First-principles data

## Mo2NbVSe8 in Pmm2
HSE06+D3(BJ) results
net magnetization: 0.14 μB/atom